When Ba2Mg5Ag4 (Fmmm, no. 69) is calculated with r2SCAN meta-GGA, the mean Bader effective charge QB of Ba is 1.18 e, the mean Bader effective charge QB of Mg is 1.18 e and the mean Bader effective charge QB of Ag is -2.07 e. We ran r2SCAN meta-GGA on CaAuInGa (Cmc21) and found that its spectral extent of optical hyperbolicity is 0.00 eV and its avg. Im ε_inter for λ from 800 to 2500 nm is 33.